Simulation summary

Crystal & Space group & System & Method & Remark & Result \\
\hline
BaSrCa$_2$Sb$_2$O & I4mm & - & GGA-PBEsol & - & elastic-constant Debye temperature T$_D$ 269.5 K \\
HfSi4C5 & Cm & - & HSE & - & formation energy from the elements 0.61 eV per atom \\
HfTeSe & C2/m & at 2 GPa & rVV10 & - & lowest zone-center optical phonon frequency (negative if imaginary) 56.42 cm^-1 \\
Ti$_2$NbCu$_3$ & P-6m2 & - & GGA-PBEsol & without LO-TO splitting & highest optical phonon frequency at Γ 251 cm^-1 \\